Within GGA-PBE, ordered Sr₀.₂₅Ca₀.₇₅Mg₂ in P3m1, trigonal (remark: doubtful: it includes the strain energy of another functional's geometry) is found to have a ΔH_mix relative to SrMg₂ (P63/mmc) and CaMg₂ (P63/mmc) of 3.147 meV/atom.
Within GGA-PBE, ordered Sr₀.₅Ca₀.₅Mg₂ in P6₃mc, hexagonal (remark: doubtful: it includes the strain energy of another functional's geometry) is found to have a ΔH_mix relative to SrMg₂ (P63/mmc) and CaMg₂ (P63/mmc) of 2.932 meV/atom.